DFT results

Formula; Case; Functional; Remark; Gibbs free energy change at 25 °C from the isolated reactants to the third transition state (transfer of hydrogen) [kJ/mol]
HF-induced Si–Si bond scission in the silicon model cluster Si(SiH3)(OH)F–SiH3 in the aqueous phase; 3 further explicit waters, etchant at 1 mol/L, associative path; DLPNO-CCSD(T)/CBS//B3LYP-D4 plus ωB97M-V/SMD solvation; "this method missed its lab check; in ωB97M-V/SMD it lies below a neighboring minimum, so is no barrier from that side"; 62.8